compound & symmetry & system & functional & remark & result \\
\hline
B$_{2}$PAs & Cm & substitutional selenium impurity at the phosphorus site, biaxially strained by +1.2% in the (10-10) plane ({211} in cubic notation), substituted fraction 1/9 & HSE06 & - & computed widest gap in the density of states around E$_{F}$ 1.502 eV; computed energy gap between occupied and unoccupied states 0.000 eV \\
MgSc$_{5}$Pt$_{4}$ & P4/mmm & - & r2SCAN & - & a-axis lattice constant 3.337 angstrom; c lattice constant 16.83 angstrom; crystal density 9.124 g/cc; average nearest-neighbor distance 2.854 angstrom; shortest nearest-neighbor distance 2.795 angstrom \\
Ca$_{2}$TiRh$_{4}$As$_{3}$ & P-4m2 & substitutional phosphorus impurity at the arsenic site (4-fold site), on 1 of 9 sublattice sites & PBEsol & - & energy of substitution -0.41 eV \\
Sr2AsI & R-3m & Bi substituting for Sr, 1 in 14 & r2SCAN & - & total spin moment per cell 1 Bohr magnetons; largest on-site spin moment 0.173 Bohr magnetons \\
AuInBi & P63mc & - & r2SCAN+SOC & doubtful: it includes the strain energy of another functional's geometry & E$_{form}$ -0.07 eV atom⁻¹ \\
Fe2Pd6CuAg & Cm & - & PBEsol & - & cell volume per atom 13.9 Å³ per atom \\
NbRuRhAl & P4mm & (110)-oriented surface, film thickness 8.5 Å & r2SCAN+SOC & - & vacuum work function 4.41 eV \\
CsRbTlSb & Imm2 & - & r2SCAN & - & computed E$_{g}$ (direct) 0.809 eV \\